Simulation summary

compound; symmetry; case; functional; remark; result
gas-phase EI fragmentation AsHBr₂ + e⁻ → [AsBr₂]⁺ + H + 2e⁻; -; -; r2SCAN-D4//ωB97X-D3(BJ); not checked against measurements; thermodynamic threshold (T = 0 K) 11.04 eV
OH-terminated amorphous SiO₂ (4.1 OH nm⁻²); -; "reaction O-H* + Mo(NtBu)2(NMe2)2 → O-Mo(NtBu)2(NMe2)* + HNMe2 (Mo(NtBu)2(NMe2)2 = bis(tert-butylimido)bis(dimethylamido)molybdenum) at a full inhibitor layer of butylphosphonic acid (bound by BuPO3H2 + OH* → PC4H10O3* + H2O; 3.4 per nm²), less one molecule per cell,, 1.45 nm² periodic slab, gas held at 10 Pa"; transition-state theory on optB88-vdW//r2SCAN+rVV10; "not checked against measurements; a lower path may exist; one patch of a glass that a learned potential made; the slab has a lower form; with estimated vibrations"; log k (base 10, k in s⁻¹) for the surface reaction from the adsorbed state at 250 °C -1.0
amorphous SiOₓ with x = 1.5 (modelled as Si44O66); -; reaction Si-O + H2O → Si-OH + H-O of one molecule with one Si-O bond, at one 1.65 Å bond picked for a low transition state, with the attacked Si bonded to 3 O and 1 Si, and the leaving O to 2 Si at an angle of 121° to the bond; rev-vdW-DF2 on r2SCAN+rVV10 geometries; "not checked against measurements; the glass is a bond-switching model"; energy of the pre-reaction complex relative to the gas-phase molecule and the bare glass -0.41 eV
B-tantalum(V) oxide; -; H substitutional on O (HO), site 8f (2 × Ta, mean bond length 1.92 Å); r2SCAN; -; "number of unpaired spins in charge state +1 0.0; number of unpaired spins in charge state 0 1"
bcc Mo(110)/fcc Ir(111) interface; -; bottom-up sequence, lattice matching 11:12 (surface cells), largest strain 1.8%, in-plane rotation of close-packed rows 13° per successive crystal; PBEsol; "the same calculation in r2SCAN missed its lab check; an idealized interface"; work of adhesion between lower molybdenum and upper iridium 5.40 J m⁻²
adsorbed SiH₃ on the (110) surface of molybdenum; -; 1.12 nm² of surface per periodic cell; rev-vdW-DF2; -; "average formation energy per adsorbed species at 0.9 per square nanometre, relative to SiH₄ and H₂ in the gas phase -2.11 eV; average formation energy per adsorbed species at 1.8 per square nanometre, relative to SiH₄ and H₂ in the gas phase -2.22 eV; average formation energy per adsorbed species at 2.7 per square nanometre, relative to SiH₄ and H₂ in the gas phase -2.18 eV"
ZrO₂(-111) (monoclinic, fluorinated surface, 18.0 F/nm²); -; reaction ZrBr4* → Zr vacancy + ZrBr4(g) at a top Zr atom (originally bonded to already come out onto the surface, 6.4 Å from its site, and has 6 F), on a reconstructed surface, cell area 1.33 nm²; ωB97M-V//r2SCAN+rVV10; "not checked against measurements; a state may be metastable; includes a rearrangement of the surface; the surface has many rebuilt forms, and lower ones may exist; the surface is metastable, as it has a lower form"; desorption energy of the volatile etch product 2.22 eV
an O vacancy near the interface of amorphous SiO2 on amorphous InGaZnO4; -; 5.6 Å into the amorphous SiO2 from interface 2, at a site bonded to 2 Si; r2SCAN; "one site in one model; not converged with the cell's size; the same calculation in HSE06 missed its lab check"; trap energy E_T − E_V for the +2/0 transition, with respect to the a-InGaZnO₄ valence band 1.36 eV
amorphous phase of In-Ga-Zn-O with 1:3:6 cation stoichiometry; -; "O atom (neighbours Ga at 1.84 Å (which has 3 O), Ga at 1.84 Å (4 O), Zn at 1.97 Å (4 O); 3.09 Å from the defect) at an O vacancy (charge +1; the missing O was bonded to 2 Ga and 2 Zn; nearest metals Ga at 1.8 Å, Zn at 1.9 Å, Ga at 2.4 Å, Zn at 2.4 Å and Ga at 3.5 Å)"; HSE06 on r2SCAN geometries; "not checked against measurements; a learned potential made the glass; this form is never the stable one in HSE06"; "oxygen-17 isotropic hyperfine coupling (HFC) -35.0 MHz; smallest-magnitude principal value of the ¹⁷O hyperfine tensor -20.7 MHz; ¹⁷O hyperfine principal value (intermediate in magnitude) -21.1 MHz; largest-magnitude principal component of the oxygen-17 hyperfine interaction -63.1 MHz"
the gas-phase dissociative ionization e⁻ + PBr → P + Br⁺ + 2 e⁻; -; -; B2GP-PLYP-D3(BJ)//ωB97X-D3(BJ); not checked against measurements; thermodynamic threshold (T = 0 K) 14.37 eV
the gas-phase dissociative ionization e⁻ + TaHCl4 → TaHCl3 + Cl⁺ + 2 e⁻; -; -; ωB97M-V//ωB97X-D3(BJ); not checked against measurements; thermodynamic threshold (T = 0 K) 16.86 eV
Co; P63/mmc; cleavage through a sheet of In on Co sites in the (0001) plane, 4.78 In per nm² or 1 per 4 primitive cells of the plane, neutral cell, cut between atomic planes 1.98 Å apart, with In on the relaxed surface after cleaving; PBEsol; -; "Bader charge on In 0.30 e; nearest In–Co separation 2.609 Å; height h_In above the highest host surface atom 0.88 Å; local magnetic moment on In 0.08 μ_B"
monoclinic zirconium oxide; -; Ge substitutional on Zr (GeZr), μ_tot(q = +1) = 1 μB, μ_tot(q = 0) = 0 μB; r2SCAN; such energies were too low in their lab check; E_em for electron capture at q = +1 (vertical, if radiative) 3.16 eV
MoO2Cl2 adsorbed on bare amorphous InGaZnO4; -; coverage 0.86 per nm², intact; ωB97M-V//r2SCAN+rVV10; "not checked against measurements; partly dissociated, with a bond stretched by over 18%; one small patch, and a learned potential made the glass; at best metastable, as a reacted form is lower in r2SCAN+rVV10"; E_slab+ads − E_slab − E_ads,free -3.11 eV
180° domain boundary on (11-20) in wurtzite CdSe; -; armchair polarity-inversion boundary at +3% biaxial strain across the c axis; r2SCAN; not checked against measurements; "domain wall formation energy per unit area 81.4 mJ/m²; areal energy barrier for rigid domain-wall motion by one step 70.4 mJ/m²; difference in polarization between the domains on either side of the wall 88.5 μC cm⁻²"
net reaction Rh(CH₂CHCH₂)₃ + 29/3 O₂ → Rh + 9 CO₂ + 37/6 H₂ + 4/3 H₂O (solid Rh, all other species gaseous); -; -; optB88-vdW//rev-vdW-DF2; this method missed its lab check, putting depositions too far uphill; "ΔE_rxn (electronic) -39.63 eV; thermodynamic driving force as ΔG of reaction at 200 °C, each gas at 1 bar -43.52 eV; thermodynamic driving force as ΔG of reaction at 300 °C, each gas at 1 bar -44.17 eV; thermodynamic driving force as ΔG of reaction at 400 °C, each gas at 1 bar -44.83 eV"
a-Al₃O₃N; -; reaction Al-N + H2O → Al-OH + H-N of one molecule with one Al-N bond, at one 1.87 Å bond picked for a low transition state, with the attacked Al bonded to 3 O and 1 N, and the leaving N to 4 Al at angles of 87°, 116° and 129° to the bond, with the molecule beside it, before it reacts; r2SCAN+rVV10; "a learned potential made the glass; other bonds change too"; "distance of the departing nitrogen atom from the attacked aluminum atom 1.89 Å; distance of the molecule's oxygen atom from the attacked aluminum atom 2.64 Å; r(O_mol···H_transferred) 1.04 Å; distance d(N–H) between the leaving and transferred atoms 3.61 Å"
amorphous Ga2O3; -; "O atom (bonded to 3 Ga; 3.59 Å from the defect) at an O vacancy holding two H (charge 0; as two H on metals; the missing O was bonded to 3 Ga; nearest metals Ga at 1.8 Å, Ga at 1.8 Å, Ga at 2.5 Å, Ga at 3.1 Å and Ga at 3.5 Å)"; LAK on r2SCAN geometries; "such values missed their lab check; a learned potential made the glass"; NQCC C_Q for ¹⁷O 4.61 MHz
a regular Ge-Ge bond near the interface of GeO2 on Ge(001); -; 1.1 Å into the Ge from interface 1, total charge 0, reaction: Ge-Ge + H2 → Ge-H + H-Ge; r2SCAN+rVV10; "one path at one site in one model; the reactants have a lower arrangement; not checked against measurements"; "forward barrier height 2.11 eV; energy change of the reaction (products minus reactants) 0.63 eV"
amorphous In-Ga-Zn oxide (In:Ga:Zn = 1:3:2); -; "O atom (bonded to 1 Ga and 4 Zn; to 4 Zn without the defect; 3.57 Å from the defect) at interstitial H (charge -1; as H on metal; nearest metals Zn at 1.6 Å, Ga at 2.2 Å, Zn at 2.7 Å, Ga at 2.9 Å and In at 3.0 Å)"; HSE06 on r2SCAN geometries; "such values missed their lab check; a learned potential made the glass; usually not the lowest form at this charge"; NQCC C_Q for ¹⁷O 3.78 MHz
polar orthorhombic (Pca21) ZrO₂ with Pb on 3.12% of the cation sites and compensating vacancies on 1.56% of the O sites; -; cell relaxed to zero stress, single Zr₃₁PbO₆₃ SQS, lowest-energy polarization inversion path found with no imposed uniformity, 32 f.u.; PBEsol; not checked against measurements; polarisation switching barrier 37.3 meV per formula unit
amorphous W₃₆Si₁₄N₅₀ with one added Si atom; -; geometry-optimized from the largest cavities, site average; PBEsol on r2SCAN geometries; "the same calculation in r2SCAN missed its lab check; a learned potential made the glass; a lower path may be missing; other atoms move most in some hops; some hops don't start from their lowest state; single hops understate the barrier to diffusion"; "lowest hopping barrier (single jump) 1.20 eV; solution energy at the easiest hop's saddle against bulk Si 0.95 eV"
first intermediate in the aqueous cleavage of the Si-Si bond of SiHF-Si on an edge of a ten-atom cage cut from silicon and capped with H, as on a (100) face (a cluster model of silicon) by F⁻; -; "3 further explicit waters, etchant at 1 mol/L, associative path; at this point: adduct"; B3LYP-D4/C-PCM; -; d(Si–Si) for the bond to the leaving group 2.360 Å
gas-phase ion-pair formation e⁻ + GeHMe2Cl → GeHMe2⁺ + Cl⁻ + e⁻; -; -; ωB97M-V//ωB97X-D3(BJ); not checked against measurements; thermodynamic threshold (T = 0 K) 7.49 eV